Computed values

With PBEsol on HSE06 geometries, we obtain for the (Zn_{In}–N_{O}) defect complex in bixbyite diindium trioxide in Ia3̄, #206 (charge +1, spin 1/2, on the In site with 6 O at a mean 2.19 Å, about C1 symmetry, nucleus: In with 5 O at 2.09 to 2.19 Å, 3.44 Å from the atom with the most spin) a quadrupole coupling eQVzz/h of ¹¹⁵In of 284 MHz and a net spin on the atom (in its Voronoi cell) of 0.002 electrons. Calculations on the reaction Rh(C2H4)2(Cp)* → Rh(C2H4)2* + (Cp)* on Rh(211) precovered with 7.9 O per nm² (A = 1.78 nm²) with rev-vdW-DF2 (remark: this method missed its lab check on clean surfaces' barriers; the layer rearranges into a higher form than its reference, and a lower one may exist; only an estimate, as no saddle converged; the top lies below the separated reactants or products) yield an energy of the transition state relative to the gas-phase reactant of -1.07 eV. With PBEsol on r²SCAN geometries, we obtain for the recoil ejection of O from the surface of rearranged form of fluorinated wurtzite ZnO(10-10), with F (O bound to the surface by 3 O-Zn bonds and 1.73 Å lower than the top atom of the slab, kicked 50° off the outward normal along a random unobstructed azimuth, 1.34 nm² lateral cell, 0 K) (remark: not checked against measurements) a frozen-atom removal energy (to take neutral O far away with every atom frozen) of 6.89 eV. Calculations on C on Al's site next to C on O's site in alpha-Al2O3 in R-3c (charge 0, C1 symmetry) with PBEsol at r²SCAN's lattice yield a bond length C-C (at the defect) of 1.352 Å.